First-principles data

| Compound | Space group | System | Theory | Remark | Result |
|---|---|---|---|---|---|
| Si(100)-(2×1), with one OH and one H on each dimer, and every OH on the same side of the row | - | C atom (bonded to 2 H, N and C; one of 4 alike) of intact adsorbed Hf(NEtMe)4, coverage 0.42 per nm² | HSE06 ΔSCF on r2SCAN+rVV10 geometries | not checked against measurements; the surface is metastable, as it has a lower form; at best metastable, as a reacted form is lower | XPS chemical shift of C 1s vs. C bonded to 2 H, N and C in Hf(NEtMe)4(g) -0.75 eV |
| monoclinic hafnium oxide | P2$_{1}$/c, no. 14 | interstitial nickel (Ni$_{i}$), most stable configuration of each charge state | HSE | not checked against measurements | ΔV$_{rel}$ (q = +1, E$_{F}$ = E$_{V}$) 6.0 Å3; relaxation volume in charge state +1 with the Fermi level at the conduction band minimum 6.1 Å3 |